Simulation summary

Compound & Case & Functional & Remark & Initial-state average ICOHP of the back bonds to Ag left unbroken, for surface Ag that gains 2 added Cl neighbors [eV] & Post-modification mean ICOHP of surviving Ag-Ag back bonds at surface Ag bonded to 2 added Cl [eV] \\
\hline
Cl/Ag(100) with 9.0 Cl atoms nm⁻² adsorbed on the originally clean surface & 1.33 nm² cell & r2SCAN+rVV10 & a rebuilt layer, which a real surface needn't reach; from a provisional projection & -0.65 & -0.59 \\